{"compound": "α-cristobalite SiO2(101) with a single-silanol density of 4.9 nm⁻²", "system": "band of the O-H stretch of hydrogen-bonded OH bonded to Si (the lower in wavenumber of 2 such; one mode per cell) at the reacting site after the step Mg-O-H* + Hf(NMe2)4 → Mg-O-Hf(NMe2)3* + HNMe2 (earlier: MgCp2 binds at O-H and loses Cp as CpH, then H2O replaces the grafted group's Cp with OH, releasing CpH), slab model with a cell area of 1.6 nm²", "method": "r²SCAN+rVV10", "remark": "the product may have lower forms", "mean length of the stretching bonds [Å]": 1.014, "Cartesian force constant between the bond's two atoms (along the bond) [eV/Å²]": 28.1, "hydrogen-bond length from H to O [Å]": 1.54}